DFT results

DFT (r2SCAN) predicts that Bi1 Cs1 N1 (C2/m, #12) (biaxially strained by +1% in the (010) plane) has a N(E) within ~0.2 eV of EF of 0.572 states/eV per atom, an E(ε) − E(0) of 0.454 meV per atom and an average in-plane normal stress (+ tensile, − compressive) of 0.173 GPa.

TPSS gives Al3 La3 Si2 Zn1 (P-62m, #189) a N(E) within ~0.2 eV of EF of 0.380 states/eV per atom.

rev-vdW-DF2 predicts that Bi1 O2 Y2 (I4/mmm, #139) (biaxially strained by +2.4% in the (100) plane) has a N(E) within ~0.2 eV of EF of 0.124 states/eV per atom and an average in-plane normal stress (+ tensile, − compressive) of 2.480 GPa.

DFT (r2SCAN) gives C4 Ta1 Ti3 (Pm-3m, #221) a N(E) within ~0.2 eV of EF of 0.208 states/eV per atom.